Computed values

reaction (CH3)2NNH2* → N(CH3)2* + NH2* on Ir(111) precovered with 1.9 hfac per nm², 1.61 nm² cell, hfac: hexafluoroacetylacetonate by optB88-vdW//rev-vdW-DF2 (remark: the same calculation in rev-vdW-DF2 missed its lab check on clean surfaces' barriers) => barrier height from the adsorbed reactant to the transition state 0.30 eV
reaction Rh(hfac)(CO)2* → Rh(CO)2* + hfac* on Rh(211) precovered with 5.6 O per nm², 1.78 nm² cell, hfac: hexafluoroacetylacetonate by optB88-vdW//rev-vdW-DF2 (remark: the same calculation in rev-vdW-DF2 missed its lab check on clean surfaces' barriers; DFT didn't follow the whole path) => barrier height from the adsorbed reactant to the transition state 0.84 eV, transition-state energy relative to the gas-phase reactant -1.35 eV